Simulation summary

| Crystal | Case | Method | Remark | Result |
|---|---|---|---|---|
| Si-terminated CoSi2(111)/Si-terminated 3C-SiC(111) coincidence interface with Ti on the Co site | Co replaced by a solute atom 0.8 Å from the interface, coverage one solute per 1.10 nm², 9 and 13 surface cells matched, relative rotation 13.9°, SiC strained 1.5% and 1.5% | r²SCAN | not checked against measurements; an idealized interface, with no sites tried inside the SiC; may depend strongly on the coverage; the solute relaxes over 1 Å off that site | segregation energy from its most stable form, off the lattice sites beside an empty Co site, in bulk CoSi2 (negative if bound) -0.55 eV |
| Ta substituting for Co at the coincidence interface of Si-terminated CoSi2(111) with Ta-terminated WC-type TaN(0001) | one solute atom per 0.86 nm², matched at 7:12 surface cells, rotated by 10.9°, TaN strained by -2.2% and -2.2% | PBEsol | not checked against measurements; an idealized interface, with no sites tried inside the TaN | segregation energy from its most stable form, off the lattice sites beside an empty Co site, in bulk CoSi2 (negative if bound) (most stable site) -1.53 eV |